Simulation summary

Formula & Space group & Theory & Formation enthalpy [eV per atom] \\
\hline
Li₃O₂ & P6₃/mmc & r2SCAN meta-GGA & -1.65 \\
HfZrTa₂O₉ & C2/m & HSE06 hybrid DFT & -3.21 \\
Zn2GeSe4 & I-42m & r2SCAN meta-GGA & -0.61 \\
CaTiN2 & I-42d & HSE06 hybrid DFT & -1.42 \\